First-principles data

formula; symmetry; case; functional; remark; K local moment for q = -1 (PAW sphere) [μB]
rhombohedral YOF; R-3m; K on Y's site; r2SCAN; the spin is unsure; 0.00